{"compound": "the reaction AlH(acac)* → AlH* + acac* on Al/Cu-terminated η2-CuAl(001) (axes b < c < a)", "system": "acac: acetylacetonate", "method": "optB88-vdW//rev-vdW-DF2", "remark": "this method puts whole depositions too far uphill", "reaction energy E_rxn, non-interacting separate adsorbates [eV]": 0.92}